| Compound | Symmetry | Functional | Volumetric mass density [g cm⁻³] | Decomposition energy ΔE_d (compound minus competing phases) [meV atom⁻¹] | Cohesion energy [eV atom⁻¹] |
|---|---|---|---|---|---|
| Ca4Ta2O9 | P3c1, #158 | r2SCAN | 5.61 | 27 | 6.64 |